When Si3CSn2 (P3m1, no. 156) is calculated with PBEsol, the density of states within about 0.4 eV of the Fermi level is 0.158 states/eV per atom.

When PdCuSi3Ge (R3m, no. 160) is calculated with PET-OMat-S (machine-learned potential) (remark: doubtful: the cell and its end members may not have kept one structure), the energy of mixing from PdCuSi4 and PdCuGe4 in the R-3m structure is 19.80 meV/atom.

We ran PW91 on SeS (selenium monosulfide) (P4/mmm, no. 123) (remark: doubtful: it includes the strain energy of another functional's geometry) and found that its energy of mixing from S and Se in the Pm-3m structure is 10.22 meV/atom.

We ran PBEsol on the Zr3RhCu2 (100) surface (Cmmm, no. 65) (film 4.5 angstroms in thickness) and found that its density of states within about 0.2 eV of the Fermi level is 1.326 states/eV per atom.

When TiNbAlC (P6_3mc, no. 186) is calculated with PET-MAD-S 1.6 (machine-learned potential), the elastic constant C44 is 137.2 GPa, the Poisson's ratio (Hill average) is 0.197, the longitudinal speed of sound in a polycrystal is 7.674 km/s, the transverse speed of sound in a polycrystal is 4.712 km/s and the elastic Debye temperature is 640.8 K.

We ran PBE on the Fe3Ni2 (100) surface (C2/m, no. 12) (film 17.4 angstroms in thickness) and found that its density of states within about 0.2 eV of the Fermi level is 1.030 states/eV per atom, its spin polarisation near the Fermi level is -69.07 % and its largest spin moment on one atom is 2.710 μB.

When a two-dimensional structure of Zn2NCl (P3m1, no. 156) (2-layer-thick film) is calculated with PBE+D3(BJ), the mean distance to the nearest neighbour is 2.055 Å, the height between the outermost atoms is 10.04 Å and the mean spacing of the layers is 6.509 Å.

We ran PBEsol on the (11-20) surface of InGa4Sb5 (R3m) (6.6 Å film) and found that its mean distance to the nearest neighbour is 2.665 Å, its distance between the film's outermost nuclei is 5.234 Å and its shortest distance between two atoms is 2.631 Å.

When ordered In0.5Ga0.5As0.5P0.5 (I2_12_12_1, no. 24) is calculated with PBEsol, the volume is 23.9 Å³ per atom.

When the AuCuAl2 (001) surface (P2_1/m, no. 11) (film 18.9 angstroms in thickness) is calculated with PBEsol, the mean distance to the nearest neighbour is 2.493 Å, the distance between the film's outermost nuclei is 18.05 Å and the shortest distance between two atoms is 2.393 Å.

We ran HSE06 on S substituting for N (next to 3 Al and 1 In) in ScIn3Al2N6 (P3m1) (1 in 24) (remark: doubtful) and found that its net spin moment of the cell is 0.000 μB and its largest spin moment on one atom is 0.000 μB.

When the hcp thallium metal (0001) surface (film 11.1 angstroms in thickness) is calculated with r²SCAN, the density of states within about 0.2 eV of the Fermi level is 0.427 states/eV per atom.

When the CoNiSi2 (100) surface (Pmn2_1, no. 31) (film 9.4 angstroms in thickness) is calculated with PBEsol, the work function is 4.77 eV.

We ran PBEsol on the RuCoSi4 (110) surface (C2/m, no. 12) (film 7.1 angstroms in thickness) and found that its mean distance to the nearest neighbour is 2.285 Å, its distance between the film's outermost nuclei is 6.282 Å and its shortest distance between two atoms is 2.198 Å.

When the point defect Pd(Au) (next to 10 Au and 2 Sn) in Au5Sn (R32, no. 155) (20% Pd-doped) is calculated with PBEsol, the density of states within about 0.4 eV of the Fermi level is 0.341 states/eV per atom.

We ran HSE06@PBE on a neutral Ga-on-Al antisite (site 2 of 2) in InGa2Al5N8 (P-42m) (32-atom cell) and found that its calculated widest gap near the Fermi level is 3.530 eV and its calculated gap between filled and empty levels is 3.530 eV.

When a two-dimensional structure of Ga6Te2SeS3 is calculated with PBE, the mean distance to the nearest neighbour is 2.478 Å, the height between the outermost atoms is 4.890 Å, the lattice constant a is 6.650 Å, the mean distance from Se to its 3 nearest neighbours is 2.465 Å and the mean distance from Te to its 3 nearest neighbours is 2.645 Å.

We ran LDA on the neutral point defect Cl(Mo) (site 2 of 6) in Li2Mo6P3Cl3 (Pm, no. 6) (28-atom supercell) (remark: doubtful) and found that its net spin moment of the cell is 0.004 μB and its largest spin moment on one atom is 0.001 μB.

We ran PBE on the neutral point defect In(i) in GaIn5N6 (P3m1, no. 156) (36-atom supercell) and found that its largest shift of a host atom is 1.490 Å.

We ran MACE-MPA-0 (machine-learned potential) on the (100) surface of SrZrO3 (Pnma) (8.7 Å film) and found that its surface energy is 1.09 J/m².

When the point defect Si(Ga) in GaAl5As6 (P3m1, no. 156) (1/4 substitution) is calculated with PBEsol, the lattice constant a is 4.014 Å, the lattice constant c is 19.74 Å, the mean distance from the doped site to its 4 nearest neighbours is 2.409 Å and the change in volume per atom is -0.113 %.

We ran PBE on the ScNbSi2 (010) surface (Pmn2_1, no. 31) (film 6.9 angstroms in thickness) (remark: doubtful) and found that its work function is 2.27 eV.

When Nb6O3Si2C (C2, no. 5) is calculated with PBEsol, the mean distance from C to its 6 nearest neighbours is 2.290 Å and the mean distance from Si to its 6 nearest neighbours is 2.500 Å.

We ran LDA on La2Pt3AuSi4 (Amm2, no. 38) and found that its density of states within about 0.4 eV of the Fermi level is 0.382 states/eV per atom.

We ran PBE+D3(BJ) on a two-dimensional structure of ε-indium(II) selenide (3-layer-thick film) and found that its mean distance to the nearest neighbour is 2.656 Å, its height between the outermost atoms is 21.98 Å and its mean spacing of the layers is 8.305 Å.

When Ti3Pt3GeSi2 (P3) is calculated with PBE, the lattice constant a is 6.498 Å and the lattice constant c is 3.771 Å.

When CSi3 (R3m, no. 160) is calculated with MS2 (remark: doubtful: it includes the strain energy of another functional's geometry), the formation energy is 0.36 eV per atom.

We ran PBE on a (11-20)-oriented surface of FeSb (iron monoantimonide) (P6_3/mmc, no. 194) (film 8.0 angstroms in thickness) and found that its density of states within about 0.2 eV of the Fermi level is 1.278 states/eV per atom, its spin polarisation near the Fermi level is -61.96 % and its largest spin moment on one atom is 2.315 μB.

When the neutral point defect Si(Co) in CoNiSi4 (R-3m, no. 166) (24-atom simulation cell, with respect to the elemental phases) is calculated with PBEsol, the formation energy is 3.72 eV.

We ran r²SCAN on the point defect C(As) in GaAs (gallium(III) arsenide) (P3m1, no. 156) (1/18 substitution) and found that its lattice constant a is 3.945 Å, its lattice constant c is 6.534 Å, its mean distance from the doped site to its 4 nearest neighbours is 2.041 Å and its change in volume per atom is -3.317 %.

When the ordered ZnS0.5Se0.5 (11-20) surface (P3m1, no. 156) (film 5.8 angstroms in thickness) is calculated with PBEsol, the electron affinity is 3.53 eV.

When a two-dimensional structure of BiSb3Te6 (Cm, no. 8) (2-layer-thick film) is calculated with revPBE+D3(BJ), the ionization potential is 4.71 eV.